* Ga2MgGeN4 (space group I-42m): DFT-PBEsol hole effective mass (harmonic mean over directions) 0.490 mₑ, Voigt–Reuss–Hill shear modulus 93.87 GPa, Hill Young's modulus EH 238.7 GPa, C11 253.6 GPa, C12 129.3 GPa
* PdNi3Si2 (space group P4mm): mBEEF ΔHf -0.6 eV per atom
* TiAg2BaF8 (space group P2/m), at 8 gigapascals: DFT-PBEsol atomic volume 13 A^3/atom
* AlGa3BN5 (space group R3m): PET-MAD-S 1.6 (machine-learned potential) min. optical phonon freq. at Γ (imag. as negative) 95.46 cm-1